| Formula | Symmetry | Method | Remark | Top optical phonon [cm⁻¹] |
|---|---|---|---|---|
| L12 FeCu3 | Pm-3m | EAM (force field) | not the ground state; without LO-TO splitting | 273 |
| LaPd2Si3 | #191 | PBEsol | without LO-TO splitting | 357 |